Relaxed structures from a DFT study of these cases, among others:
- tricarbonyl(cycloheptatriene)molybdenum adsorbed on a full inhibitor layer of butanethiol (bound by BuSH → C4H9S* + ½ H2; 6.1 per nm²) on bare W(110)
- the reaction Mo(cht)(CO)3 → C10H7MoO3* + H* (by C-H scission; Mo(cht)(CO)3 = tricarbonyl(cycloheptatriene)molybdenum) at a full inhibitor layer of butanethiol (bound by BuSH → C4H9S* + ½ H2; 6.1 per nm²) on bare W(110)
- the reaction [C4H9S]* + Mo(cht)(CO)3 → [C4H9S]Mo(cht)(CO)2* + CO (Mo(cht)(CO)3 = tricarbonyl(cycloheptatriene)molybdenum) at a full inhibitor layer of butanethiol (bound by BuSH → C4H9S* + ½ H2; 6.1 per nm²) on bare W(110)
- the reaction Mo(cht)(CO)3 → Mo(cht)(CO)2* + CO* (Mo(cht)(CO)3 = tricarbonyl(cycloheptatriene)molybdenum) at a full inhibitor layer of butanethiol (bound by BuSH → C4H9S* + ½ H2; 6.1 per nm²) on bare W(110)
- tricarbonyl(cycloheptatriene)molybdenum adsorbed on a full inhibitor layer of butanethiol (bound by BuSH → C4H9S* + ½ H2; 6.1 per nm²), less one molecule per cell, on bare W(110)
- the reaction Mo(cht)(CO)3 → C10H7MoO3* + H* (by C-H scission; Mo(cht)(CO)3 = tricarbonyl(cycloheptatriene)molybdenum) at a full inhibitor layer of butanethiol (bound by BuSH → C4H9S* + ½ H2; 6.1 per nm²), less one molecule per cell, on bare W(110)
- the reaction [C4H9S]* + Mo(cht)(CO)3 → [C4H9S]Mo(cht)(CO)2* + CO (Mo(cht)(CO)3 = tricarbonyl(cycloheptatriene)molybdenum) at a full inhibitor layer of butanethiol (bound by BuSH → C4H9S* + ½ H2; 6.1 per nm²), less one molecule per cell, on bare W(110)
- the reaction Mo(cht)(CO)3 → Mo(cht)(CO)2* + CO* (Mo(cht)(CO)3 = tricarbonyl(cycloheptatriene)molybdenum) at a full inhibitor layer of butanethiol (bound by BuSH → C4H9S* + ½ H2; 6.1 per nm²), less one molecule per cell, on bare W(110)

They can include metastable forms and reference structures, such as a clean host or a free molecule. Learned potentials proposed many of the starting structures, and made any amorphous part.

A slab (C42H80MoO3S8W84), relaxed in r2SCAN+rVV10 with the first 42 atoms held:
218
Lattice="12.9382 0 0 -5.9863 11.47 0 0 0 32.5" pbc="T T F"
W 3.862 0.273 6
W 11.586 0.819 6
W 6.373 1.365 6
W 1.159 1.912 6
W 8.883 2.458 6
W 3.669 3.004 6
W -1.545 3.55 6
W 6.179 4.096 6
W 0.965 4.643 6
W 8.69 5.189 6
W 3.476 5.735 6
W -1.738 6.281 6
W 5.986 6.827 6
W 0.772 7.374 6
W 8.497 7.92 6
W 3.283 8.466 6
W -1.931 9.012 6
W 5.793 9.558 6
W 0.579 10.104 6
W -4.635 10.651 6
W 3.09 11.197 6
W 0 0 8.235
W 7.724 0.546 8.235
W 2.51 1.092 8.235
W 10.235 1.639 8.235
W 5.021 2.185 8.235
W -0.193 2.731 8.235
W 7.531 3.277 8.235
W 2.317 3.823 8.235
W 10.042 4.37 8.235
W 4.828 4.916 8.235
W -0.386 5.462 8.235
W 7.338 6.008 8.235
W 2.124 6.554 8.235
W -3.09 7.101 8.235
W 4.635 7.647 8.235
W -0.579 8.193 8.235
W 7.145 8.739 8.235
W 1.931 9.285 8.235
W -3.283 9.832 8.235
W 4.441 10.378 8.235
W -0.772 10.924 8.235
W 3.279 8.472 10.447
W 3.879 0.289 10.484
W 11.583 0.826 10.468
W 6.378 1.368 10.462
W 1.156 1.891 10.481
W 8.871 2.473 10.452
W 3.66 3.017 10.463
W -1.536 3.553 10.474
W 6.157 4.089 10.479
W 0.946 4.635 10.47
W 8.693 5.184 10.469
W 3.469 5.746 10.474
W -1.741 6.289 10.476
W 5.982 6.826 10.46
W 0.775 7.383 10.494
W 8.487 7.919 10.454
W -1.924 8.994 10.482
W 5.803 9.568 10.479
W 0.582 10.098 10.484
W -4.614 10.644 10.453
W 3.101 11.179 10.457
W 7.725 0.577 12.609
W 2.516 1.106 12.617
W 10.243 1.678 12.606
W 2.33 3.796 12.633
W 4.838 4.912 12.646
W 7.334 6.012 12.636
W 2.142 6.567 12.605
W 7.137 8.735 12.615
W -3.311 9.818 12.639
W -0.806 10.829 12.638
W -0.181 2.743 12.698
W 7.569 3.312 12.689
W 10.03 4.381 12.684
W -0.36 5.424 12.673
W -3.086 7.09 12.677
W 4.621 7.617 12.651
W 4.441 10.327 12.65
W -5.976 11.456 12.749
W 5.062 2.176 12.766
W -0.586 8.172 12.75
W 1.924 9.246 12.794
H 2.777 10.691 13.661
S 11.202 0.363 14.388
S 6.133 0.704 14.395
S 3.948 3.531 14.504
S 6.227 7.294 14.458
S -4.242 11.182 14.514
S 8.889 3.482 14.728
S 0.171 4.126 14.71
S -1.872 7.224 14.744
C 1.815 8.887 14.948
H -0.168 9.475 15.329
H 1.723 6.218 15.547
H 3.863 9.257 15.537
H 7.408 9.112 15.61
H 5.819 4.382 15.745
H -3.571 8.621 15.743
C 3.039 8.565 15.69
C 0.694 8.948 15.738
H 3.27 1.114 15.758
H 1.619 1.751 15.805
H 7.692 5.325 15.788
H 4.422 5.47 15.838
C 2.226 0.851 15.939
C 4.746 4.435 15.935
C 6.575 8.461 15.884
H 5.667 9.062 15.915
H 11.165 3.289 15.955
H 7.576 0.036 16.113
C 6.735 0.733 16.136
C -1.007 4.041 16.149
C 8.543 4.71 16.083
H 9.423 5.351 16.119
C -2.562 8.362 16.06
H -1.975 9.282 16.074
C 11.632 0.419 16.18
H -1.478 5.027 16.166
H -0.649 1.287 16.256
H 7.128 1.745 16.252
H 6.238 10.992 16.352
C 3.201 7.478 16.485
C 2.089 6.465 16.56
H 9.832 1.375 16.841
H 2.428 5.539 17.021
H 4.16 7.28 16.951
C 0.469 8.316 17.021
C 10.462 0.527 17.129
H -0.588 10.812 17.087
H 3.847 11.098 17.067
C 5.744 0.37 17.216
H 4.858 1.002 17.155
H 7.823 7.335 17.195
C 6.809 7.732 17.185
C 2.018 0.168 17.274
H 4.823 2.827 17.336
H 3.27 3.631 17.28
C 4.351 3.809 17.256
H 6.141 6.866 17.254
H -3.298 10.779 17.348
H -4.985 11.239 17.329
H 7.354 3.47 17.388
C -0.23 3.784 17.426
C 8.326 3.979 17.404
H 0.696 4.367 17.421
H -3.336 6.885 17.4
C 0.999 7.083 17.386
C -2.537 7.622 17.389
H 0.086 2.738 17.459
H 9.079 3.191 17.501
H -1.616 7.04 17.456
H -0.399 8.655 17.566
H 0.482 6.483 18.127
H 5.561 9.032 18.329
H 7.247 9.506 18.32
H 1.631 1.995 18.353
H 5.831 4.87 18.393
H 4.25 5.616 18.427
C 6.581 8.639 18.389
C 2.238 1.094 18.468
H 3.273 1.441 18.474
C 4.763 4.65 18.459
H 7.683 5.717 18.469
H -2.003 9.382 18.513
C 6.421 0.528 18.575
C 10.986 0.698 18.557
H 6.866 1.528 18.643
H 11.77 1.461 18.551
C 8.39 4.903 18.617
C -2.658 8.509 18.625
Mo 2.263 8.694 18.571
H 1.285 11.298 18.619
H 10.975 3.558 18.687
C -1.023 4.118 18.686
H -1.306 5.175 18.653
H 9.378 5.364 18.651
H -3.671 8.913 18.694
H 5.484 11.243 18.879
H 9.409 2.008 19.222
C 9.909 1.098 19.549
C 2.505 7.117 19.598
H 9.146 0.328 19.651
C 6.783 7.938 19.724
H -0.933 10.765 19.72
H 0.855 0.122 19.829
C 5.512 0.283 19.766
C 1.906 0.424 19.794
H 4.711 1.019 19.813
C 4.466 3.954 19.778
H 6.064 7.122 19.848
H 7.786 7.516 19.802
C 3.651 9.397 19.772
H 5.037 3.029 19.861
H 7.242 3.581 19.917
H 3.405 3.709 19.863
H -1.264 7.412 19.874
C -2.293 7.779 19.912
C -0.247 3.835 19.965
C 8.108 4.246 19.963
H 0.696 4.388 19.985
H -3.473 11 19.951
H -0.012 2.772 20.059
H -2.946 6.921 20.085
C 1.156 9.063 20.096
H 8.956 3.663 20.319
O 2.555 6.191 20.301
H 10.33 1.274 20.541
H 2.086 1.099 20.633
H 4.722 4.587 20.628
H 6.639 8.628 20.555
O 4.375 9.692 20.629
H 6.07 0.333 20.701
H 7.895 5.005 20.72
H -0.818 4.127 20.848
H -2.367 8.436 20.78
O 0.553 9.166 21.086

A slab (C42H80MoO3S8W84), relaxed in r2SCAN+rVV10 with the first 42 atoms held:
218
Lattice="12.9382 0 0 -5.9863 11.47 0 0 0 32.5" pbc="T T F"
W 3.862 0.273 6
W 11.586 0.819 6
W 6.373 1.365 6
W 1.159 1.912 6
W 8.883 2.458 6
W 3.669 3.004 6
W -1.545 3.55 6
W 6.179 4.096 6
W 0.965 4.643 6
W 8.69 5.189 6
W 3.476 5.735 6
W -1.738 6.281 6
W 5.986 6.827 6
W 0.772 7.374 6
W 8.497 7.92 6
W 3.283 8.466 6
W -1.931 9.012 6
W 5.793 9.558 6
W 0.579 10.104 6
W -4.635 10.651 6
W 3.09 11.197 6
W 0 0 8.235
W 7.724 0.546 8.235
W 2.51 1.092 8.235
W 10.235 1.639 8.235
W 5.021 2.185 8.235
W -0.193 2.731 8.235
W 7.531 3.277 8.235
W 2.317 3.823 8.235
W 10.042 4.37 8.235
W 4.828 4.916 8.235
W -0.386 5.462 8.235
W 7.338 6.008 8.235
W 2.124 6.554 8.235
W -3.09 7.101 8.235
W 4.635 7.647 8.235
W -0.579 8.193 8.235
W 7.145 8.739 8.235
W 1.931 9.285 8.235
W -3.283 9.832 8.235
W 4.441 10.378 8.235
W -0.772 10.924 8.235
W 8.872 2.475 10.448
W 3.28 8.473 10.448
W 3.878 0.288 10.487
W 11.585 0.824 10.466
W 6.377 1.367 10.458
W 1.156 1.891 10.486
W 3.66 3.018 10.464
W -1.534 3.552 10.475
W 6.158 4.089 10.48
W 0.946 4.633 10.469
W 8.693 5.184 10.467
W 3.468 5.747 10.474
W -1.741 6.288 10.474
W 5.982 6.825 10.465
W 0.775 7.383 10.494
W 8.486 7.92 10.454
W -1.923 8.992 10.478
W 5.804 9.569 10.482
W 0.582 10.097 10.484
W -4.615 10.645 10.454
W 3.103 11.177 10.454
W 7.732 0.578 12.591
W 2.514 1.1 12.625
W 10.241 1.681 12.598
W 2.326 3.797 12.622
W 7.335 6.016 12.636
W 2.142 6.568 12.603
W 7.132 8.732 12.62
W -3.308 9.811 12.636
W -0.803 10.826 12.638
W -0.186 2.743 12.706
W 7.572 3.308 12.685
W 10.027 4.385 12.681
W 4.839 4.918 12.663
W -0.361 5.425 12.672
W -3.083 7.093 12.675
W 4.618 7.619 12.657
W -0.584 8.169 12.746
W 4.444 10.333 12.653
W 5.066 2.186 12.768
W 1.922 9.243 12.801
W -5.979 11.457 12.756
H 2.78 10.695 13.652
S 11.194 0.394 14.396
S 6.142 0.714 14.387
S 3.939 3.539 14.48
S 6.22 7.274 14.468
S -4.229 11.135 14.501
S 8.866 3.536 14.73
S 0.186 4.135 14.71
S -1.846 7.182 14.733
C 1.818 8.931 14.97
H -0.186 9.467 15.332
H 3.873 9.35 15.519
H 7.439 9.071 15.621
H 1.759 6.272 15.688
C 3.056 8.658 15.71
H 7.347 5.109 15.784
H -3.56 8.493 15.811
C 0.7 8.993 15.758
H 3.395 0.75 15.869
H 1.852 1.631 15.909
C 6.591 8.439 15.896
H 5.695 9.059 15.921
C 2.316 0.645 16.004
C 6.98 0.716 16.02
H 7.601 1.614 15.993
H 11.271 3.165 15.986
C 8.344 4.75 16.038
H 9.034 5.592 15.973
H 1.64 11.308 15.956
H 5.671 3.806 16.089
C -0.997 4.01 16.141
C 4.628 4.132 16.107
H -1.586 4.929 16.11
H 4.597 5.224 16.067
C -2.531 8.273 16.092
H -1.979 9.216 16.11
C 11.664 0.458 16.182
H -0.535 1.261 16.222
H 6.185 10.98 16.354
C 3.243 7.597 16.534
C 2.14 6.582 16.678
H 9.991 1.593 16.916
H 4.213 7.405 16.977
C 0.514 8.44 17.087
H 3.842 11.323 17.136
C 6.083 0.66 17.23
C 10.545 0.684 17.173
H 3.865 2.478 17.228
H 2.815 3.856 17.233
H 2.507 5.698 17.192
H 6.129 6.844 17.25
H 7.813 7.297 17.231
C 6.803 7.707 17.201
H -0.593 11.279 17.166
H 5.475 1.565 17.285
C 3.868 3.566 17.286
H -3.573 10.408 17.294
H -5.111 11.238 17.329
C -4.033 11.398 17.291
H 7.723 3.178 17.359
C -0.185 3.918 17.423
C 8.385 4.052 17.392
H 0.636 4.636 17.373
H -3.133 6.671 17.38
C -2.427 7.502 17.399
H 0.292 2.932 17.498
H -1.445 7.034 17.451
C 1.062 7.229 17.498
H 9.393 3.663 17.561
H -0.354 8.795 17.627
H 0.564 6.657 18.274
H 5.542 9.026 18.317
H 6.949 5.285 18.393
C 6.551 8.605 18.408
H 7.239 9.455 18.377
C 6.939 0.556 18.48
C 2.369 0.699 18.54
H 7.709 1.331 18.453
H 11.998 1.48 18.541
H 1.986 1.723 18.471
H 1.518 11.072 18.451
H 3.459 0.783 18.564
C 11.148 0.791 18.578
H 5.525 3.659 18.639
C 4.49 4.019 18.604
C 7.964 4.93 18.566
H 4.551 5.114 18.613
H -1.464 5.187 18.585
H 8.59 5.822 18.596
Mo 2.312 8.885 18.63
H -2.062 9.245 18.625
H 11.098 3.492 18.727
C -1.009 4.196 18.674
C -2.661 8.324 18.663
H -3.703 8.653 18.698
H 5.575 11.29 18.861
H 9.725 2.219 19.362
C 10.168 1.263 19.639
C 2.78 7.309 19.581
C 6.68 7.886 19.744
C 1.878 0.066 19.836
C 6.163 0.639 19.779
H 9.352 0.557 19.779
C 3.741 3.551 19.842
H 2.698 3.866 19.81
H 5.941 7.084 19.83
C 3.673 9.617 19.847
H -0.607 11.35 19.829
H -5.198 11.455 19.849
H 5.693 1.619 19.875
H 3.761 2.466 19.937
H 7.5 3.29 19.926
C 8.033 4.245 19.923
H -1.261 7.273 19.947
H 7.669 7.442 19.864
C -2.316 7.559 19.935
C -0.195 4.116 19.957
H 0.62 4.845 19.96
H -2.91 6.646 20.026
H -3.698 10.535 19.976
H 0.251 3.124 20.079
C 1.139 9.113 20.13
H 9.064 4.048 20.221
O 3.025 6.391 20.251
H 6.814 0.492 20.642
H 10.663 1.383 20.604
H 6.514 8.573 20.572
H 2.174 0.668 20.698
H 4.18 3.98 20.744
H 7.583 4.875 20.694
O 4.406 9.884 20.706
H -0.814 4.312 20.835
H -2.493 8.165 20.825
O 0.443 9.162 21.061

A slab (C32H72S8W84), relaxed in r2SCAN+rVV10 with the first 42 atoms held:
196
Lattice="12.9382 0 0 -5.9863 11.47 0 0 0 27.5" pbc="T T F"
W 3.862 0.273 6
W 11.586 0.819 6
W 6.373 1.365 6
W 1.159 1.912 6
W 8.883 2.458 6
W 3.669 3.004 6
W -1.545 3.55 6
W 6.179 4.096 6
W 0.965 4.643 6
W 8.69 5.189 6
W 3.476 5.735 6
W -1.738 6.281 6
W 5.986 6.827 6
W 0.772 7.374 6
W 8.497 7.92 6
W 3.283 8.466 6
W -1.931 9.012 6
W 5.793 9.558 6
W 0.579 10.104 6
W -4.635 10.651 6
W 3.09 11.197 6
W 0 0 8.235
W 7.724 0.546 8.235
W 2.51 1.092 8.235
W 10.235 1.639 8.235
W 5.021 2.185 8.235
W -0.193 2.731 8.235
W 7.531 3.277 8.235
W 2.317 3.823 8.235
W 10.042 4.37 8.235
W 4.828 4.916 8.235
W -0.386 5.462 8.235
W 7.338 6.008 8.235
W 2.124 6.554 8.235
W -3.09 7.101 8.235
W 4.635 7.647 8.235
W -0.579 8.193 8.235
W 7.145 8.739 8.235
W 1.931 9.285 8.235
W -3.283 9.832 8.235
W 4.441 10.378 8.235
W -0.772 10.924 8.235
W 8.87 2.474 10.448
W 3.116 11.195 10.445
W 3.879 0.287 10.483
W 11.585 0.826 10.474
W 6.378 1.366 10.466
W 1.156 1.891 10.485
W 3.662 3.012 10.467
W -1.535 3.552 10.479
W 6.158 4.091 10.48
W 0.944 4.631 10.468
W 8.692 5.185 10.471
W 3.471 5.743 10.473
W -1.744 6.289 10.48
W 5.981 6.828 10.465
W 0.767 7.362 10.469
W 8.489 7.917 10.464
W 3.271 8.474 10.454
W -1.929 8.997 10.474
W 5.799 9.568 10.496
W 0.583 10.095 10.473
W -4.617 10.644 10.458
W 7.743 0.537 12.599
W 2.518 1.1 12.623
W 10.227 1.653 12.61
W 2.33 3.798 12.631
W 4.845 4.912 12.647
W 7.333 6.011 12.644
W 2.139 6.57 12.594
W 7.136 8.729 12.63
W 1.93 9.26 12.618
W -3.298 9.819 12.636
W -0.186 2.753 12.711
W 7.571 3.303 12.681
W 10.029 4.386 12.681
W -0.36 5.421 12.693
W -3.078 7.098 12.69
W 4.606 7.631 12.684
W -0.547 8.185 12.714
W 4.404 10.323 12.67
W -0.789 10.834 12.657
W 5.061 2.178 12.782
W -5.97 11.452 12.752
S 11.198 0.373 14.389
S 6.185 0.68 14.403
S 3.905 3.554 14.496
S 6.218 7.275 14.476
S -4.237 11.163 14.517
S 8.876 3.489 14.718
S -1.711 7.289 14.7
S 0.159 4.152 14.751
H 7.391 9.113 15.626
H 7.449 5.169 15.743
H 4.585 5.538 15.723
H 3.286 1.077 15.779
H 1.635 1.719 15.833
H -1.568 9.473 15.793
C 6.573 8.445 15.909
C 2.24 0.815 15.951
H 11.247 3.173 16.023
C 4.517 4.483 16.001
C 8.382 4.695 16.046
H -1.752 4.941 15.967
H 5.64 9.014 15.96
C 6.766 0.452 16.141
C -1.098 4.082 16.12
H 9.154 5.468 16.096
C -2.058 8.53 16.051
H -3.14 8.685 16.06
H 1.119 10.881 16.146
C 11.67 0.44 16.171
H 7.64 1.106 16.202
H 5.523 4.091 16.178
H -0.633 1.325 16.258
H 6.304 11.025 16.302
H 2.604 4.699 16.93
H 9.892 1.34 16.974
H 3.905 11.052 17.017
H 4.895 0.096 17.147
C 10.525 0.466 17.157
C 5.775 0.74 17.246
H 5.422 1.777 17.171
C 3.578 4.257 17.164
H 7.873 7.286 17.162
C 6.858 7.695 17.193
C 2.023 0.11 17.275
H 3.404 3.184 17.29
H 7.424 3.222 17.288
H 6.179 6.839 17.269
H -0.468 7.798 17.293
H -3.288 10.722 17.343
H -4.976 11.172 17.308
C 8.256 3.936 17.359
H -1.97 6.913 17.449
C -1.556 7.925 17.351
H 9.158 3.333 17.509
H 0.348 3.352 17.537
C -0.376 4.172 17.453
H 0.214 5.097 17.482
H 4.323 5.906 18.333
H 7.325 9.468 18.312
H 1.576 1.901 18.378
C 6.683 8.588 18.418
H 5.651 8.957 18.427
C 2.214 1.017 18.485
H 3.242 1.388 18.505
C 4.123 4.836 18.467
H 7.097 5.364 18.46
H -1.504 9.732 18.526
C 6.454 0.52 18.598
C 11.091 0.495 18.578
H 7.382 1.099 18.612
H 10.976 3.249 18.568
C -1.328 4.137 18.643
C 8.045 4.837 18.569
H -2.008 4.992 18.584
H 8.819 5.613 18.578
C -1.918 8.72 18.6
H -3.008 8.837 18.645
H 11.778 1.343 18.671
H 5.09 4.369 18.69
H 0.767 10.937 18.676
H 5.715 11.072 18.731
H 2.21 5.122 19.436
H 9.426 1.48 19.558
C 3.167 4.635 19.635
H 3.358 11.191 19.604
C 10.025 0.573 19.66
H 5.242 1.93 19.719
C 6.988 7.908 19.746
H 0.847 0.009 19.834
C 1.895 0.314 19.799
C 5.601 0.9 19.8
H 2.966 3.573 19.799
H 8.022 7.555 19.783
H 4.727 0.252 19.893
H 7.319 3.28 19.895
C 8.057 4.088 19.892
H 6.339 7.044 19.909
H -0.335 7.925 19.853
C -1.421 8.052 19.875
H -3.482 10.885 19.926
C -0.615 4.135 19.987
H -1.865 7.06 19.993
H 0.069 3.285 20.068
H 9.036 3.642 20.085
H -0.026 5.045 20.123
H 3.569 5.047 20.562
H 6.841 8.597 20.58
H 10.473 0.581 20.656
H 6.174 0.82 20.727
H 2.081 0.966 20.656
H 7.825 4.752 20.728
H -1.324 4.073 20.817
H -1.672 8.638 20.763

A slab (C32H72S8W84), relaxed in r2SCAN+rVV10 with the first 42 atoms held:
196
Lattice="12.9382 0 0 -5.9863 11.47 0 0 0 27.5" pbc="T T F"
W 3.862 0.273 6
W 11.586 0.819 6
W 6.373 1.365 6
W 1.159 1.912 6
W 8.883 2.458 6
W 3.669 3.004 6
W -1.545 3.55 6
W 6.179 4.096 6
W 0.965 4.643 6
W 8.69 5.189 6
W 3.476 5.735 6
W -1.738 6.281 6
W 5.986 6.827 6
W 0.772 7.374 6
W 8.497 7.92 6
W 3.283 8.466 6
W -1.931 9.012 6
W 5.793 9.558 6
W 0.579 10.104 6
W -4.635 10.651 6
W 3.09 11.197 6
W 0 0 8.235
W 7.724 0.546 8.235
W 2.51 1.092 8.235
W 10.235 1.639 8.235
W 5.021 2.185 8.235
W -0.193 2.731 8.235
W 7.531 3.277 8.235
W 2.317 3.823 8.235
W 10.042 4.37 8.235
W 4.828 4.916 8.235
W -0.386 5.462 8.235
W 7.338 6.008 8.235
W 2.124 6.554 8.235
W -3.09 7.101 8.235
W 4.635 7.647 8.235
W -0.579 8.193 8.235
W 7.145 8.739 8.235
W 1.931 9.285 8.235
W -3.283 9.832 8.235
W 4.441 10.378 8.235
W -0.772 10.924 8.235
W 3.274 8.47 10.446
W 3.113 11.197 10.438
W 3.881 0.28 10.465
W 11.588 0.823 10.476
W 6.373 1.374 10.467
W 1.158 1.893 10.487
W 8.877 2.47 10.465
W 3.651 3.026 10.456
W -1.538 3.554 10.473
W 6.17 4.097 10.461
W 0.945 4.634 10.471
W 8.692 5.176 10.469
W 3.471 5.74 10.479
W -1.749 6.292 10.48
W 5.98 6.82 10.471
W 0.767 7.366 10.47
W 8.486 7.912 10.464
W -1.933 9.008 10.489
W 5.802 9.565 10.486
W 0.583 10.097 10.475
W -4.621 10.651 10.474
W 7.743 0.522 12.605
W 2.548 1.117 12.644
W 10.256 1.64 12.638
W 5.047 2.157 12.619
W 7.321 6.002 12.639
W 2.133 6.585 12.591
W 7.159 8.735 12.623
W 1.932 9.275 12.617
W -3.281 9.815 12.619
W 4.421 10.342 12.632
W -0.187 2.756 12.666
W 7.556 3.294 12.703
W 2.37 3.81 12.691
W 10.019 4.369 12.679
W 4.829 4.909 12.705
W -0.363 5.438 12.678
W -3.077 7.089 12.699
W 4.609 7.655 12.67
W -0.552 8.199 12.719
W -0.773 10.849 12.68
W -5.962 11.446 12.788
S 6.134 0.916 14.365
S 11.102 0.295 14.473
S 6.26 7.257 14.456
S -4.299 11.462 14.616
S 8.877 3.502 14.736
S 3.738 4.086 14.744
S 0.175 4.157 14.669
S -1.709 7.324 14.721
H 2.597 10.758 15.556
H 3.851 6.322 15.709
H -2.952 9.171 15.72
H 6.849 9.282 15.685
H 3.68 9.405 15.704
H 0.39 1.61 15.797
H 2.218 5.619 15.834
H -1.839 4.714 15.881
H 7.236 4.876 15.856
H 8.837 5.642 15.914
C 6.917 8.219 15.931
H -1.203 9.376 15.889
C 1.362 1.176 16.034
H 2.114 1.965 15.977
C 8.298 4.699 16.046
C 3.287 5.421 15.956
H 7.973 7.94 15.993
C -2.022 8.66 15.983
C -0.983 4.089 16.131
C 6.352 1.271 16.163
H 6.705 2.303 16.153
C 3.387 10.342 16.194
C 4.56 11.296 16.208
H -1.318 3.057 16.269
H 7.168 0.626 16.497
H 4.317 1.752 16.616
H 10.295 0.784 16.672
H 5.443 10.877 16.7
H 4.759 0.087 16.997
C 5.117 1.122 17.02
H 1.823 8.224 16.985
H 0.796 9.65 16.951
H 0.101 5.654 17.096
H 5.093 8.139 17.058
C 6.143 7.847 17.178
C -0.217 4.629 17.325
C 3.616 4.894 17.343
H 6.148 6.758 17.295
H -5.201 10.99 17.264
C 1.347 0.456 17.364
C 8.536 4.083 17.415
H 4.689 4.665 17.393
H -2.887 7.277 17.379
C -2.079 8.023 17.359
H 8.09 3.083 17.455
H 3.101 3.936 17.494
H 0.704 4.051 17.458
H -1.152 7.467 17.54
C 1.597 9.157 17.509
H 2.365 0.172 17.645
H 9.607 3.933 17.566
C 2.83 10.052 17.585
H 2.578 10.994 18.088
H -0.291 1.598 18.154
H 3.604 9.579 18.203
H 3.752 6.802 18.327
H -3.198 9.608 18.287
H 6.626 9.587 18.338
H 5.783 2.589 18.441
H 6.884 5.019 18.421
H 2.172 6.059 18.424
C 6.726 8.502 18.427
C 0.72 1.308 18.465
C 5.452 1.543 18.452
H -1.89 5.271 18.516
C 3.243 5.845 18.473
H 8.373 5.937 18.503
H 7.803 8.302 18.465
H 1.216 8.905 18.502
C -2.291 9.027 18.485
H -1.461 9.743 18.484
H 1.282 2.244 18.56
C -1.014 4.623 18.626
C 7.968 4.92 18.556
H 6.308 0.956 18.806
H -1.399 3.614 18.813
H 3.429 1.973 19.091
C 4.291 1.389 19.421
H 3.977 0.346 19.494
H 0.196 6.092 19.667
C 6.074 8.036 19.721
H 5.007 8.272 19.737
C 0.663 0.607 19.816
C -0.189 5.08 19.82
C 3.597 5.269 19.837
H 6.172 6.955 19.842
C -2.392 8.36 19.85
H 6.985 11.186 19.772
C 8.257 4.316 19.924
H 4.666 5.045 19.902
H -3.224 7.65 19.879
H 7.842 3.306 19.998
H 3.06 4.333 20.016
H 0.67 4.424 19.977
H 1.658 0.292 20.138
H 9.332 4.245 20.102
H -1.481 7.804 20.083
H 4.56 1.73 20.423
H 0.254 1.264 20.586
H 3.349 5.957 20.648
H 6.533 8.514 20.589
H -2.552 9.091 20.646
H 7.824 4.914 20.729
H -0.78 5.086 20.739
